Simulation summary

crystal	space group	case	functional	remark	⁶⁹Ga isotropic hyperfine coupling [MHz]	⁶⁹Ga anisotropic hyperfine parameter b (A∥ = a + 2b) [MHz]
beta-Ga$_2$O$_3$	-	C$_\text{O}$-Mg$_\text{Ga}$ complex, charge 0, spin 1/2, on the O site with 3 Ga at a mean 1.91 Å and the Ga site with 6 O at a mean 2.00 Å, about C1 symmetry, nucleus: Ga with 5 O at 1.97 to 2.08 Å and 1 C at 2.02 Å, 2.02 Å from the atom with the most spin	r²SCAN on HSE06 geometries	the isotropic part lacks core polarization; in a test radical the isotropic part was over 25% off the all-electron value	-58.1	6.76
wurtzite GaN	P63mc	B on Ga's site next to Mn on Ga's site, charge +2, spin 1, about Cs symmetry, nucleus: Ga with 4 N at 1.93 to 2.02 Å, 3.2 Å from the atom with the most spin, mean of 2 alike	DD-PBE0 on HSE06 geometries	the isotropic part lacks core polarization	19.3	1.61
3C-GaP	-	N$_\text{P}$-V$_\text{Ga}$ complex, charge -1, spin 1, about C3v symmetry, nucleus: Ga with 4 P at 2.36 to 2.39 Å, 2.36 Å from the atom with the most spin, mean of 6 alike	DD-PBE0 on HSE06 geometries	the isotropic part lacks core polarization	-5.32	3.20
ZB GaAs	-	point defect Co$_\text{i}$, charge +1, spin 1, about Td symmetry, nucleus: Ga with 4 As at 2.45 to 2.46 Å, 8.39 Å from the atom with the most spin, mean of 24 alike	DD-PBE0 on HSE06 geometries	the isotropic part lacks core polarization	1.36	0.10
InGaZnO4	P2/m	Tc on Ga's site, Ga and Zn ordered in rows, charge +1, spin 3/2, about Cs symmetry, nucleus: Ga with 4 O at 1.88 to 1.91 Å, 3.2 Å from the atom with the most spin	DD-PBE0 on HSE06 geometries	the isotropic part lacks core polarization	31.8	1.49